First-principles data

1. lanthanum osmium oxide (La3Os2O10) (C2/m, monoclinic): r2SCAN crystal density 8.04 g cm⁻³, formation energy with respect to competing phases -32 meV per atom, cohesive energy of the solid 6.30 eV per atom
2. ordered AgAlTe0.5Se1.5 (C2, monoclinic): r2SCAN+rVV10 crystal density 5.13 g cm⁻³, formation energy with respect to competing phases 29 meV per atom, cohesive energy of the solid 3.68 eV per atom
3. Pr-Pd-Zn compound PrPd3Zn2 (P6/mmm, hexagonal): r2SCAN (remark: 4f moments left out) magnetic moment 0.0 Bohr magnetons per atom
4. HgGaSbTe (R3m, rhombohedral): r2SCAN+rVV10, at 300 K with vibrations V(300 K) from r2SCAN with phonon contributions 31.53 Å^3/atom
5. cadmium manganese oxide (Cd2MnO4) (Pbam, orthorhombic), element: Mn: r2SCAN+U+V average linear-response Hubbard U (r2SCAN) 7.28 eV, average intersite interaction V with the ligands from r2SCAN linear-response theory 1.16 eV
6. aluminum arsenite (R-3, rhombohedral), neutral Al monovacancy, aluminum-rich environment: r2SCAN ΔEf 11.5 eV
7. calcium scandium hafnium nitride (CaSc7Hf16N16) (Fmmm, orthorhombic): r2SCAN E_form -1.6 eV per atom
8. scandium zirconium nitride (ScZr5N6) (C2/m, monoclinic): r2SCAN, for its lowest face surface energy 1.58 J m-2, workfunction ϕ 2.03 eV
9. lithium silver indium sulfide (LiAgIn2S4) (I-4, tetragonal): HSE06 calculated energy gap 2.4 eV
10. SrZn2As2 (P-3m1): r2SCAN+rVV10 crystal density 5.55 g cm⁻³, formation energy with respect to competing phases -91 meV per atom, cohesive energy of the solid 3.09 eV per atom
11. MnFe4SiB2 (I4/mcm, tetragonal): r2SCAN E_form -0.3 eV per atom
12. Ba4CaAu2O8 (I4/mmm): r2SCAN magnetic moment 0.0 Bohr magnetons per atom